First-principles data

orthorhombic Mn2HfWO8 (manganese hafnium tungsten oxide) (Cmmm) by DFT-HSE06 (remark: not the ground state) => largest atomic spin magnetic moment 3.524 μ_B
triclinic La2PtAuGe4 (lanthanum platinum gold germanide) (P-1) by PET-MAD-S 1.6 (machine-learned potential) => bulk modulus K 80 GPa